Simulation summary

compound & system & functional & remark & result \\
\hline
Zn vacancy with added H near the interface of amorphous HfO$_2$ on amorphous InGaZn$_4$O$_7$ & 2.2 Å from interface 1 on the amorphous InGaZn$_4$O$_7$ side & TASK & one site in one model; a metastable level in HSE06; the glass itself may hold the carrier; the passivant doesn't stay bonded at the defect; the defect moves or rebonds away from this site; includes a wider rearrangement of the stack; its depth differs with its charge; the same calculation in HSE06 missed its lab check & +1/-1 CTL referenced to the VBM of amorphous InGaZn$_4$O$_7$ 0.37 eV \\
defect complex of Sn_Zn and H near the interface of amorphous Al$_2$O$_3$ on amorphous InGaZn$_4$O$_7$ & 6.8 Å from interface 1 on the amorphous InGaZn$_4$O$_7$ side & TASK & one site in one model; a metastable level in HSE06; the glass itself may hold the carrier; the same calculation in HSE06 missed its lab check & +2/+1 CTL referenced to the VBM of amorphous InGaZn$_4$O$_7$ 0.96 eV \\